Calculated properties

crystal, space group, method, bulk modulus [GPa]
ScMgAu2, "Fm-3m, no. 225", r2SCAN meta-GGA, 106
Sc6CuTe2, "P-62m, no. 189", r2SCAN meta-GGA, 76
Y2AuZn3Ga4, "P-4m2, no. 115", r2SCAN meta-GGA, 92
GdWN3, "P2_1/m, no. 11", r2SCAN meta-GGA, 134